Computed values

amorphous InGaZnO₄ with a low mass density of 5.53 g cm⁻³, O atom (bonded to 3 In and 1 Ga at 1.81 to 2.38 Å), defect-free, quenched sample 3 / LAK on r²SCAN geometries (remark: such values missed their lab check; a learned potential made the glass) / quadrupole coupling C_Q of ¹⁷O: -3.58 MHz
amorphous phase of In-Ga-Zn-O with 2:1:1 cation stoichiometry, O atom (bonded to 3 In; 1.61 Å from the defect) at interstitial H (charge -1; as a hydroxyl; nearest metals In at 2.8 Å, In at 2.8 Å, In at 2.9 Å, In at 3.0 Å and In at 3.1 Å) / DFT (r2SCAN) (remark: such values missed their lab check; a learned potential made the glass; it may ionize in a larger cell; metals trap two of the electrons, and in HSE06 such forms are almost never as stable as charge +1; includes a lasting rearrangement of the glass; the sign means little, as η is near 1) / quadrupole coupling C_Q of ¹⁷O: -2.67 MHz / field-gradient asymmetry η: 0.93
amorphous phase of In-Ga-Zn-O with 1:4:1 cation stoichiometry, O atom (bonded to 1 In, 1 Ga and 1 Zn; to 1 In, 2 Ga and 1 Zn without the defect; 2.93 Å from the defect) at interstitial H (charge -1; as H on metal; nearest metals Zn at 1.6 Å, Ga at 1.8 Å, Ga at 2.7 Å, Ga at 3.4 Å and Ga at 3.4 Å) / LAK on r²SCAN geometries (remark: such values missed their lab check; a learned potential made the glass; usually not the lowest form at this charge) / quadrupole coupling C_Q of ¹⁷O: -3.61 MHz
amorphous phase of In-Ga-Zn-O with 5:1:3 cation stoichiometry, O atom (bonded to 3 In and 1 Zn; 3.13 Å from the defect) at an O vacancy holding two H (charge 0; as two H on metals; the missing O was bonded to 3 In and 1 Zn; nearest metals In at 1.9 Å, In at 2.5 Å, In at 2.5 Å, Zn at 2.6 Å and In at 3.6 Å) / LAK on r²SCAN geometries (remark: such values missed their lab check; a learned potential made the glass) / quadrupole coupling C_Q of ¹⁷O: -1.86 MHz